[r2SCAN meta-GGA] ErZnSn2 (P4/nmm, No. 129): tin 5p occupation number per atom = 2.9, EF-referenced center of mass of the occupied Sn 5p partial DOS = -2.84 eV
[r2SCAN+rVV10] InSb3F18 (P-3c1, No. 165): antimony 5p occupation number per atom = 0.8, Sb 5p-band center vs. VBM (occupied states) = -3.49 eV, fluorine 2p occupation number per atom = 5.5, F 2p-band center vs. VBM (occupied states) = -1.61 eV